DFT results

Crystal & System & Method & Remark & NQCC C_Q for ¹⁷O [MHz] & η (EFG) \\
\hline
low-density a-InGaZnO$_4$ model with ρ = 5.53 g·cm⁻³ & O atom (bonded to 2 Ga and 2 Zn; to 2 Ga and 3 Zn without the defect; 3.51 Å from the defect) at interstitial H (charge -1; as a hydroxyl; nearest metals Zn at 2.4 Å, Zn at 2.4 Å, Ga at 2.5 Å, In at 2.9 Å and Ga at 2.9 Å) & r2SCAN & such values missed their lab check; a learned potential made the glass; metals trap two of the electrons, and in HSE06 such forms are almost never as stable as charge +1; includes a lasting rearrangement of the glass & 1.04 & 0.57 \\